Q: What does r2SCAN give for Ca2LaZn3 in P4/mmm?
A: The volume is 25.2 Å³ per atom.

Q: What does r2SCAN give for SrScS2F in P4/mmm?
A: The volume is 20.7 Å³ per atom.